Simulation summary

cubic Y2O3 [Ia-3], Si on Y's site next to interstitial O, charge +1, on the Y site with 6 O at 2.25 to 2.33 Å
functional: r²SCAN
remark: such values missed their lab check, which had only other elements
Y 3d EB(defective) − EB(pristine) in the initial-state picture for an atom 4.6 Å from the defect centre: 0.60 eV